Simulation summary

TaWS3Se [#156]; DFT-LDA; density of states within about 0.2 eV of the Fermi energy: 0.400 states/eV per atom
Mg2Ag3In3 [#187], -1.2% biaxial strain in the (0001) plane; DFT-LDA; density of states within about 0.2 eV of the Fermi energy: 0.275 states/eV per atom; strain-induced change in total energy: 1.738 meV atom⁻¹; mean biaxial stress (tension positive): -1.234 GPa
PdPt3 [Pm-3m], +2.4% shear strain between [110] and [001]; GGA-PBE; density of states within about 0.2 eV of the Fermi energy: 1.865 states/eV per atom; strain-induced change in total energy: 1.931 meV atom⁻¹; shear component of the stress tensor: 1.755 GPa
Fe6GaBi [#187], spins alternating (0001) planes; GGA-PBEsol; density of states within about 0.2 eV of the Fermi energy: 1.053 states/eV per atom; degree of spin polarisation around EF: 2.50 %; highest spin magnetic moment among all atomic sites: 1.959 Bohr magnetons; energy relative to the ferromagnetically initialized state: 146.9 meV per Fe atom
PbSnBi2 [#156], +0.75% biaxial strain in the (0001) plane; GGA-PBE; density of states within about 0.2 eV of the Fermi energy: 0.288 states/eV per atom; strain-induced change in total energy: 0.347 meV atom⁻¹; mean biaxial stress (tension positive): 0.194 GPa
VSnO4 [#65], at 3 GPa; AM05; density of states within about 0.2 eV of the Fermi energy: 0.372 states/eV per atom; degree of spin polarisation around EF: 99.84 %; highest spin magnetic moment among all atomic sites: 0.979 Bohr magnetons
BaSrNiAsO6 [#216], +3% uniaxial strain along [001]; DFT-LDA (remark: doubtful); density of states within about 0.2 eV of the Fermi energy: 0.519 states/eV per atom
Fe2Si [P63/mmc], at 1.5 GPa; GGA-PBEsol; density of states within about 0.2 eV of the Fermi energy: 0.978 states/eV per atom; degree of spin polarisation around EF: -39.20 %; highest spin magnetic moment among all atomic sites: 2.029 Bohr magnetons
RuIrSi4 [R-3m], at 2.5 GPa; LAK; density of states within about 0.2 eV of the Fermi energy: 0.350 states/eV per atom
AlPNAs [#187]; SCAN; density of states within about 0.2 eV of the Fermi energy: 0.617 states/eV per atom; average vF: 4.186 10⁵ m/s
InGaAsBi [#156], on the lattice of InGaAsSb; PBEsol+D3(BJ) (remark: doubtful); density of states within about 0.2 eV of the Fermi energy: 0.209 states/eV per atom
Ba2TaIrO6 [P4/mmm]; DFT-LDA; density of states within about 0.2 eV of the Fermi energy: 0.289 states/eV per atom
TmAu2In [Fm-3m], on the lattice of TmCu2In; GGA-PBEsol; density of states within about 0.2 eV of the Fermi energy: 2.497 states/eV per atom; average vF: 1.461 10⁵ m/s; degree of spin polarisation around EF: -82.91 %; highest spin magnetic moment among all atomic sites: 1.373 Bohr magnetons
HfNb3N4 [#25], +0.75% biaxial strain in the (010) plane; DFT-LDA; density of states within about 0.2 eV of the Fermi energy: 0.350 states/eV per atom
PbZrNSb [#156]; GGA-PBE; density of states within about 0.2 eV of the Fermi energy: 0.447 states/eV per atom; average vF: 7.800 10⁵ m/s
Ti2CSi [#166]; GGA-PBEsol; density of states within about 0.2 eV of the Fermi energy: 0.461 states/eV per atom; average vF: 4.099 10⁵ m/s
Mo2Rh3 [#164]; r2SCAN meta-GGA; density of states within about 0.2 eV of the Fermi energy: 1.277 states/eV per atom
NiVAs2 [#31]; WC; density of states within about 0.2 eV of the Fermi energy: 0.642 states/eV per atom; degree of spin polarisation around EF: -31.86 %; highest spin magnetic moment among all atomic sites: 0.700 Bohr magnetons
WTi3Si3Ge [#6], +2.4% biaxial strain in the (001) plane; RPBE+SOC; density of states within about 0.2 eV of the Fermi energy: 0.646 states/eV per atom
LiGaGe [#186], +2% biaxial strain in the (0001) plane; rSCAN (remark: doubtful); density of states within about 0.2 eV of the Fermi energy: 0.044 states/eV per atom
BeHg3O4 [#121]; WC (remark: doubtful); density of states within about 0.2 eV of the Fermi energy: 0.070 states/eV per atom
Ru2TaSn [#225], on the lattice of Ru2FeSn; GGA-PBEsol; density of states within about 0.2 eV of the Fermi energy: 0.994 states/eV per atom; average vF: 2.514 10⁵ m/s; second-order elastic constant C11: 298.8 GPa; second-order elastic constant C12: 373.8 GPa; second-order elastic constant C44: 122.7 GPa
RuNbO4 [#65]; r2SCAN meta-GGA; density of states within about 0.2 eV of the Fermi energy: 0.355 states/eV per atom; degree of spin polarisation around EF: -68.39 %; highest spin magnetic moment among all atomic sites: 0.745 Bohr magnetons
NbNBr [#31], +1.5% uniaxial strain along [100]; DFT-LDA; density of states within about 0.2 eV of the Fermi energy: 0.468 states/eV per atom
Fe3SnGe [#160]; r2SCAN meta-GGA; density of states within about 0.2 eV of the Fermi energy: 0.599 states/eV per atom; degree of spin polarisation around EF: -33.35 %; highest spin magnetic moment among all atomic sites: 2.573 Bohr magnetons
LaCu3Pt2 [#191], +0.8% uniaxial strain along [1-100]; vdW-DF2; density of states within about 0.2 eV of the Fermi energy: 0.267 states/eV per atom
TaWMo2C4 [P-6m2]; AM05; density of states within about 0.2 eV of the Fermi energy: 0.302 states/eV per atom
ScCo4Si [P-6m2], +2.4% biaxial strain in the (0001) plane, other dimensions held; GGA-PBEsol; density of states within about 0.2 eV of the Fermi energy: 1.205 states/eV per atom; degree of spin polarisation around EF: -62.73 %; highest spin magnetic moment among all atomic sites: 1.476 Bohr magnetons
boron monoarsenide [#225]; GGA-PBE; density of states within about 0.2 eV of the Fermi energy: 0.389 states/eV per atom; average vF: 12.15 10⁵ m/s
SbNbAs2Cl2 [#187]; DFT-LDA; density of states within about 0.2 eV of the Fermi energy: 0.544 states/eV per atom
NbAg [#129]; r2SCAN meta-GGA; density of states within about 0.2 eV of the Fermi energy: 0.731 states/eV per atom; average vF: 4.252 10⁵ m/s
Ga2NP [P3m1], -1.5% biaxial strain in the (0001) plane; r2SCAN meta-GGA; density of states within about 0.2 eV of the Fermi energy: 0.073 states/eV per atom